Ca2Mg2AsS2Cl (space group Imm2) | DFT (r2SCAN) | volume 21.8 Å3/atom
Sb2S2Se (space group R3m) | MACE-MPA-0+D3(BJ) (machine-learned potential) | volume 24.3 Å3/atom
FrAu2CuS2 (space group C2/m) | DFT (r2SCAN) | static relative permittivity 7.1
AuAlS2 (space group C2/c), under biaxial strain of +0.75% in the (001) plane | DD-r²SCANH | theoretical minimum vertical band gap 2.327 eV